| formula | symmetry | functional | average electron effective mass [m_0] |
|---|---|---|---|
| HfZrSnS6 | #149 | HSE06+D3(BJ) | 0.46 |
| KLiZnTe2 | #119 | TASK | 0.27 |
| AuSbSe2 | R-3m | r2SCAN | 0.20 |
| AgBO2 | #15 | rev-vdW-DF2 | 0.70 |